According to r2SCAN+rVV10, MoOCl4 adsorbed on Si$_{0.5}$Ge$_{0.5}$(100)-2×1 surface with one hydrogen atom bonded to each end of every dimer (1.22 nm² surface unit cell) (remark: an electron probably moves on adsorption; one random arrangement of the alloy) has a shortest adsorbate–surface Mo–H distance (Mo of the adsorbate, H of the surface) of 2.26 angstrom.